DFT results

r2SCAN gives the Sc-Ag compound ScAg₈ [#139] a width of hyperbolic range of 0.00 eV and a mean interband ε2 from 800 to 2500 nm of 39.
r2SCAN gives the Mg-Zn-Ga compound Mg₆ZnGa₅ [#65] a width of hyperbolic range of 0.00 eV and a mean interband ε2 from 800 to 2500 nm of 28.